First-principles data

Q: What does vdW-DF-cx give for a (100) slab of monoclinic Au1 Na1 Se2 (space group P2_1/c) (t_film = 13.6 Å)?
A: The ionization potential is 5.25 eV.